Computed values

[LAK on r²SCAN geometries] amorphous phase of In-Ga-Zn-O with 2:1:1 cation stoichiometry, In atom (bonded to 6 O; 3.29 Å from the defect) at an O vacancy (charge +2; the missing O was bonded to 3 In and 1 Ga; nearest metals In at 2.2 Å, In at 2.3 Å, Ga at 2.4 Å, In at 2.5 Å and In at 3.3 Å) (remark: such values missed their lab check, which had only other elements; a learned potential made the glass; the sign means little, as η is near 1): ¹¹⁵In NQCC (C_Q) = 168 MHz
[r2SCAN] amorphous phase of In-Ga-Zn-O with 2:3:1 cation stoichiometry, In atom (bonded to 6 O; 2.61 Å from the defect) at interstitial H (charge +1; as a hydroxyl; nearest metals Ga at 2.3 Å, In at 2.6 Å, In at 2.7 Å, In at 2.9 Å and In at 2.9 Å) (remark: such values missed their lab check, which had only other elements; a learned potential made the glass; the sign means little, as η is near 1): ¹¹⁵In NQCC (C_Q) = 130 MHz, quadrupolar asymmetry = 0.95
[r2SCAN] amorphous In-Ga-Zn oxide (In:Ga:Zn = 2:1:3), In atom (bonded to 6 O; 3.21 Å from the defect) at interstitial H (charge -1; as H on metal; nearest metals Zn at 1.6 Å, Zn at 1.7 Å, Zn at 2.8 Å, Zn at 2.8 Å and Ga at 3.0 Å) (remark: such values missed their lab check, which had only other elements; a learned potential made the glass; usually not the lowest form at this charge): ¹¹⁵In NQCC (C_Q) = 151 MHz, quadrupolar asymmetry = 0.35
[HSE06 on r²SCAN geometries] a-InGaO (In:Ga = 1:2), In atom (neighbours O at 2.02, 2.07, 2.28, 2.28, 2.32 and 2.56 Å; nearest metal In at 3.07 Å; 3.96 Å from the defect) at an O vacancy (charge +2; the missing O was bonded to 1 In and 3 Ga; nearest metals Ga at 1.8 Å, Ga at 2.3 Å, In at 2.8 Å, Ga at 3.2 Å and Ga at 3.5 Å) (remark: such values missed their lab check, which had only other elements; a learned potential made the glass): ¹¹⁵In NQCC (C_Q) = -438 MHz, quadrupolar asymmetry = 0.20